DFT results

Within DD-RSH-CAM, selenium at the oxygen position in polar orthorhombic HfO₂ (Pca2₁) (4a site, nearest neighbours 3 Hf + 1 O, d_avg = 2.21 Å) (remark: this charge state isn't settled) is found to have a shortest Se–Hf bond length, q = -1 of 2.46 Å, a Se dopant offset from the lattice site at q = -1 of 0.45 Å, a shortest Se–Hf bond length, q = -2 of 2.47 Å, a Se dopant offset from the lattice site at q = -2 of 0.42 Å, a shortest Se–Hf bond length, q = -3 of 2.50 Å and a Se dopant offset from the lattice site at q = -3 of 0.46 Å.